MACE-MPA-0 (machine-learned potential) gives tetragonal CuPd$_2$Sn in I4/mmm (-4.5% biaxial (010) strain at constant perpendicular cell length) an energy relative to the unstrained cell of 71.76 meV/atom and a mean in-plane stress, positive in tension of -18.93 GPa.
PET-MAD-S 1.6+D3(BJ) (machine-learned potential) gives rhombohedral AlInMgO$_4$ in R3m (uniaxial strain ε = +1% along [0001]) an energy relative to the unstrained cell of 0.802 meV/atom and a uniaxial stress, positive in tension of 2.251 GPa.
PBEsol gives triclinic O$_{12}$Pb$_3$Sr$_4$Zr in P$\bar{1}$ (biaxial ε$_∥$ = -1.6%, (010) plane) an energy relative to the unstrained cell of 5.127 meV/atom and a mean in-plane stress, positive in tension of -3.635 GPa.
rVV10 predicts that monoclinic tin dibromide in C2/m (uniaxial strain ε = +0.75% along [100]) has an energy relative to the unstrained cell of 0.043 meV/atom and a uniaxial stress, positive in tension of 0.060 GPa.